First-principles data

Q: What does r2SCAN+rVV10 give for AlMe2Cl adsorbed on Ir(111), with a quarter layer of O in fcc hollows (2×2) (adsorbed without dissociation, 0.98/nm²) (remark: at best metastable, as a reacted form is lower in r2SCAN+rVV10)?
A: The shortest bond from adsorbate Cl to surface Ir is 2.42 Å, the shortest bond from adsorbate Al to surface O is 1.84 Å and the maximum change in Al–Cl bond length upon adsorption is 0.240 Å.